First-principles data

Ti5Ir (Cmmm), (111) surface
functional: r²SCAN
surface energy σ: 2.14 J m⁻²

(001) monoclinic Sr2SiO4 surface
functional: r²SCAN
surface energy σ: 0.86 J m⁻²